Calculated properties

titanium monosulphide (TiS) (No. 187) | DFT-PBEsol | Debye temperature from elastic constants: 666.6 K
Ba2BiNbO6 (C2/m) | DFT-r2SCAN | Debye temperature from elastic constants: 334.9 K
GaAl4N2As3 (I-4m2) | DFT-r2SCAN | Debye temperature from elastic constants: 486.3 K
Sr4Ni3P (No. 25), with the lattice vectors of Sr4Pt3P | DFT-r2SCAN | Debye temperature from elastic constants: 224.4 K
Ti2VAu (No. 40) | PET-OMat-S (machine-learned potential) | Debye temperature from elastic constants: 366.0 K
LuAg5 (No. 12) | DFT-HSE06 | Debye temperature from elastic constants: 189.2 K
InCu2SnBi (No. 12) | DFT-PBEsol | Debye temperature from elastic constants: 182.2 K
Cd2Sn3O8 (No. 12) | DFT-PBEsol | Debye temperature from elastic constants: 321.6 K
Rb3KHg2Pb2 (Pm) | DFT-r2SCAN | Debye temperature from elastic constants: 100.9 K
PtAl (No. 166), with the lattice vectors of PtCu | DFT-r2SCAN | Debye temperature from elastic constants: 383.6 K
La2Pd2AlInGa4 (No. 25) | DFT-r2SCAN | Debye temperature from elastic constants: 284.1 K
Mn3Co2IrSi6 (C2/m) | DFT-PBEsol | Debye temperature from elastic constants: 529.7 K